First-principles data

crystal	symmetry	system	functional	mean distance to the nearest neighbour [Å]	mean distance from the Cd site to its 3 nearest neighbours [Å]
CdSiO3	R-3c	on the lattice of ZnSiO3	PBEsol	1.840	2.137